Computed values

* amorphous In-Ga oxide (In:Ga = 1:2), O atom (bonded to 1 In and 2 Ga at 1.87 to 2.15 Å), defect-free, quenched sample 5: r2SCAN with semicore states (remark: such values missed their lab check; a learned potential made the glass) NQCC C_Q for ¹⁷O 5.52 MHz
* amorphous InGaZnO_x (In/Ga/Zn molar ratio 5/1/6), O atom (bonded to 1 In and 3 Zn; 3.03 Å from the defect) at interstitial H (charge -1; as a hydroxyl; nearest metals Zn at 2.3 Å, Zn at 2.6 Å, In at 2.7 Å, In at 2.9 Å and In at 2.9 Å): r²SCAN (remark: such values missed their lab check; a learned potential made the glass; it may ionize in a larger cell; metals trap two of the electrons, and in HSE06 such forms are almost never as stable as charge +1; includes a lasting rearrangement of the glass) NQCC C_Q for ¹⁷O -2.42 MHz, asymmetry ηQ of the quadrupole coupling tensor 0.34
* amorphous Ga-Zn oxide (Ga:Zn = 1:1), O atom (bonded to 3 Ga and 1 Zn; 3.79 Å from the defect) at interstitial H (charge +1; as a hydroxyl; nearest metals Ga at 2.3 Å, Zn at 2.4 Å, Zn at 2.5 Å, Ga at 2.7 Å and Ga at 2.8 Å): HSE06 on r2SCAN geometries (remark: such values missed their lab check; a learned potential made the glass) NQCC C_Q for ¹⁷O 2.93 MHz
* amorphous InGaZnO_x (In/Ga/Zn molar ratio 3/1/1), O atom (bonded to 3 In; 3.25 Å from the defect) at interstitial H (charge -1; as a hydroxyl; nearest metals Ga at 2.5 Å, In at 2.7 Å, Ga at 2.7 Å, In at 2.9 Å and Ga at 3.1 Å): HSE06 on r2SCAN geometries (remark: such values missed their lab check; a learned potential made the glass; it may ionize in a larger cell; metals trap two of the electrons, and in HSE06 such forms are almost never as stable as charge +1; includes a lasting rearrangement of the glass) NQCC C_Q for ¹⁷O 4.42 MHz
* amorphous In-Ga oxide (In:Ga = 1:5), O atom (bonded to 3 Ga; 2.84 Å from the defect) at an O vacancy holding two H (charge 0; as two H on metals; the missing O was bonded to 1 In and 2 Ga; nearest metals Ga at 1.6 Å, Ga at 2.1 Å, In at 2.4 Å, Ga at 3.2 Å and Ga at 3.6 Å): LAK on r2SCAN geometries (remark: such values missed their lab check; a learned potential made the glass) NQCC C_Q for ¹⁷O 5.17 MHz
* amorphous Ga-Zn oxide (Ga:Zn = 1:2), O atom (bonded to 1 Ga and 3 Zn; 2.97 Å from the defect) at an O vacancy (charge +2; the missing O was bonded to 2 Ga and 2 Zn; nearest metals Zn at 2.1 Å, Ga at 2.2 Å, Ga at 2.5 Å, Zn at 2.6 Å and Zn at 3.1 Å): r²SCAN (remark: such values missed their lab check; a learned potential made the glass; includes a lasting rearrangement of the glass; the sign means little, as η is near 1) NQCC C_Q for ¹⁷O -3.81 MHz, asymmetry ηQ of the quadrupole coupling tensor 0.94
* amorphous indium gallium oxide with an atomic In:Ga ratio of 3:1, O atom (bonded to 2 In and 1 Ga at 1.84 to 2.14 Å), defect-free, quenched sample 6: LAK on r2SCAN geometries (remark: such values missed their lab check; a learned potential made the glass) NQCC C_Q for ¹⁷O 4.29 MHz
* amorphous gallium zinc oxide with an atomic Ga:Zn ratio of 5:1, O atom (bonded to 2 Ga and 1 Zn; 3.53 Å from the defect) at interstitial H (charge -1; as a hydroxyl; nearest metals Ga at 2.4 Å, Ga at 2.5 Å, Ga at 2.9 Å, Ga at 3.0 Å and Ga at 3.2 Å): LAK on r2SCAN geometries (remark: such values missed their lab check; a learned potential made the glass; metals trap two of the electrons; includes a lasting rearrangement of the glass; the sign means little, as η is near 1) NQCC C_Q for ¹⁷O -4.90 MHz
* amorphous In-Zn oxide (In:Zn = 2:1), O atom (bonded to 3 In and 1 Zn; 2.74 Å from the defect) at an O vacancy holding one H (charge -1; as H on metal; the missing O was bonded to 3 In; nearest metals In at 1.8 Å, In at 2.1 Å, In at 2.7 Å, In at 3.5 Å and In at 3.6 Å): HSE06 on r2SCAN geometries (remark: such values missed their lab check; a learned potential made the glass; it may ionize in a larger cell; metals trap two of the electrons, and in HSE06 such forms are almost never as stable as charge +1) NQCC C_Q for ¹⁷O 3.41 MHz
* amorphous InGaZnO_x (In/Ga/Zn molar ratio 1/4/1), O atom (bonded to 1 In and 2 Ga; 3.31 Å from the defect) at an O vacancy holding one H (charge +1; as H on metal; the missing O was bonded to 3 Ga; nearest metals Ga at 1.8 Å, Ga at 2.0 Å, Ga at 2.5 Å, Ga at 3.4 Å and In at 3.6 Å): r²SCAN (remark: such values missed their lab check; a learned potential made the glass) NQCC C_Q for ¹⁷O 5.66 MHz, asymmetry ηQ of the quadrupole coupling tensor 0.25
* amorphous indium zinc oxide with an atomic In:Zn ratio of 1:5, O atom (bonded to 2 In and 1 Zn; 3.48 Å from the defect) at interstitial H (charge +1; as a hydroxyl; nearest metals Zn at 2.3 Å, Zn at 2.4 Å, In at 2.5 Å, In at 2.7 Å and Zn at 2.9 Å): r²SCAN (remark: such values missed their lab check; a learned potential made the glass) NQCC C_Q for ¹⁷O 4.70 MHz, asymmetry ηQ of the quadrupole coupling tensor 0.50
* amorphous InGaZnO_x (In/Ga/Zn molar ratio 3/2/1), O atom (bonded to 2 In and 1 Ga; 3.34 Å from the defect) at an O vacancy holding one H (charge +1; as H on metal; the missing O was bonded to 2 In and 1 Ga; nearest metals Ga at 1.8 Å, In at 2.2 Å, In at 2.3 Å, In at 3.6 Å and Ga at 3.7 Å): r²SCAN (remark: such values missed their lab check; a learned potential made the glass) NQCC C_Q for ¹⁷O -3.61 MHz, asymmetry ηQ of the quadrupole coupling tensor 0.81
* amorphous In-Zn oxide (In:Zn = 1:1), O atom (bonded to 2 In and 1 Zn; 3.50 Å from the defect) at an O vacancy holding two H (charge +2; as one H on metal and a hydroxyl; the missing O was bonded to 3 In; nearest metals In at 1.9 Å, In at 2.3 Å, In at 2.7 Å, Zn at 3.3 Å and Zn at 3.4 Å): LAK on r2SCAN geometries (remark: such values missed their lab check; a learned potential made the glass; includes a lasting rearrangement of the glass) NQCC C_Q for ¹⁷O 4.89 MHz
* amorphous Ga2O3, O atom (bonded to 3 Ga at 1.78 to 1.92 Å), defect-free, quenched sample 5: LAK on r2SCAN geometries (remark: such values missed their lab check; a learned potential made the glass) NQCC C_Q for ¹⁷O 4.86 MHz
* amorphous gallium zinc oxide with an atomic Ga:Zn ratio of 2:1, O atom (bonded to 2 Ga and 1 Zn; 3.07 Å from the defect) (the higher in coupling of 2 such) at an O vacancy (charge +2; the missing O was bonded to 2 Ga and 1 Zn; nearest metals Ga at 2.3 Å, Zn at 2.3 Å, Ga at 2.4 Å, Ga at 3.1 Å and Ga at 3.4 Å): HSE06 on r2SCAN geometries (remark: such values missed their lab check; a learned potential made the glass) NQCC C_Q for ¹⁷O 5.63 MHz
* amorphous InGaZnO_x (In/Ga/Zn molar ratio 1/3/6), O atom (bonded to 1 Ga and 2 Zn; 3.12 Å from the defect) at an O vacancy with one H 2.9 Å away (charge -1; as H on metal; the missing O was bonded to 1 Ga and 3 Zn; the metals nearest to the vacant site are Zn at 1.7 Å, Ga at 1.7 Å, Zn at 1.7 Å, Zn at 2.6 Å and Zn at 2.9 Å): LAK on r2SCAN geometries (remark: such values missed their lab check; a learned potential made the glass; metals trap two of the electrons, and in HSE06 such forms are almost never as stable as charge +1) NQCC C_Q for ¹⁷O 4.18 MHz
* amorphous In-Ga-Zn oxide (In:Ga:Zn = 4:1:1), O atom (bonded to 1 In, 1 Ga and 2 Zn; 2.53 Å from the defect) at interstitial H (charge -1; as H on metal; nearest metals Ga at 1.6 Å, Zn at 1.8 Å, In at 2.5 Å, Zn at 2.7 Å and Ga at 3.1 Å): HSE06 on r2SCAN geometries (remark: such values missed their lab check; a learned potential made the glass; usually not the lowest form at this charge; includes a lasting rearrangement of the glass) NQCC C_Q for ¹⁷O -3.71 MHz
* amorphous In-Zn oxide (In:Zn = 1:2), O atom (bonded to 1 In and 3 Zn; 3.87 Å from the defect) at interstitial H (charge -1; as a hydroxyl; nearest metals Zn at 2.4 Å, Zn at 2.4 Å, In at 2.6 Å, In at 2.7 Å and Zn at 2.7 Å): LAK on r2SCAN geometries (remark: such values missed their lab check; a learned potential made the glass; it may ionize in a larger cell; metals trap two of the electrons, and in HSE06 such forms are almost never as stable as charge +1; includes a lasting rearrangement of the glass) NQCC C_Q for ¹⁷O -3.80 MHz
* amorphous In-Ga-Zn oxide (In:Ga:Zn = 1:1:4), O atom (bonded to 4 Zn; 2.80 Å from the defect) at an O vacancy holding one H (charge -1; as H on metal; the missing O was bonded to 1 In and 2 Zn; nearest metals Zn at 1.6 Å, Zn at 1.8 Å, In at 1.8 Å, In at 2.8 Å and Zn at 2.8 Å): r²SCAN (remark: such values missed their lab check; a learned potential made the glass; metals trap two of the electrons, and in HSE06 such forms are almost never as stable as charge +1) NQCC C_Q for ¹⁷O -3.22 MHz, asymmetry ηQ of the quadrupole coupling tensor 0.28
* amorphous InGaZnO_x (In/Ga/Zn molar ratio 4/2/3), O atom (bonded to 2 In and 2 Ga; 3.08 Å from the defect) at an O vacancy with one H 2.7 Å away (charge -1; as H on metal; the missing O was bonded to 1 In, 1 Ga and 1 Zn; the metals nearest to the vacant site are Zn at 1.8 Å, In at 1.8 Å, In at 2.8 Å, In at 2.9 Å and Ga at 3.1 Å): HSE06 on r2SCAN geometries (remark: such values missed their lab check; a learned potential made the glass; metals trap two of the electrons, and in HSE06 such forms are almost never as stable as charge +1; the sign means little, as η is near 1) NQCC C_Q for ¹⁷O 2.00 MHz
* amorphous In-Ga-Zn oxide (In:Ga:Zn = 5:1:3), O atom (bonded to 3 In and 1 Ga at 2.00 to 2.25 Å), defect-free, quenched sample 6: LAK on r2SCAN geometries (remark: such values missed their lab check; a learned potential made the glass) NQCC C_Q for ¹⁷O 3.94 MHz
* amorphous InGaZnO_x (In/Ga/Zn molar ratio 10/1/1), O atom (bonded to 2 In and 1 Ga at 1.83 to 2.20 Å), defect-free, quenched sample 5: r2SCAN with semicore states (remark: such values missed their lab check; a learned potential made the glass) NQCC C_Q for ¹⁷O 4.20 MHz
* amorphous In-Ga-Zn oxide (In:Ga:Zn = 2:1:3), O atom (bonded to 1 In and 2 Zn; to 1 In and 3 Zn without the defect; 3.48 Å from the defect) at an O vacancy (charge +2; the missing O was bonded to 1 In, 1 Ga and 2 Zn; nearest metals Zn at 2.1 Å, Zn at 2.3 Å, In at 2.4 Å, Ga at 2.4 Å and Zn at 3.3 Å): r²SCAN (remark: such values missed their lab check; a learned potential made the glass) NQCC C_Q for ¹⁷O 2.72 MHz, asymmetry ηQ of the quadrupole coupling tensor 0.89
* amorphous indium gallium oxide with an atomic In:Ga ratio of 2:1, O atom (bonded to 4 In; 2.94 Å from the defect) at interstitial H (charge +1; as a hydroxyl; nearest metals In at 2.3 Å, In at 2.6 Å, In at 2.7 Å, In at 2.7 Å and Ga at 3.0 Å): LAK on r2SCAN geometries (remark: such values missed their lab check; a learned potential made the glass; the sign means little, as η is near 1) NQCC C_Q for ¹⁷O 1.50 MHz